Computed values

1. Mo3Ni2 [C2/m, #12]: EAM (force field) average volume per atom 14.3 Å^3/atom
2. Sc2Ga2SiO8 [C2/m, #12]: DFT (PBEsol) average volume per atom 10.6 Å^3/atom